* AuCu3-type YSn3 (space group Pm-3m, cubic): DFT (r2SCAN) ωp 7.67 eV, Fermi-surface rms average of vF 10.4 ×10⁵ m/s, product of resistivity and mean free path 9.29 ×10⁻¹⁶ Ω m²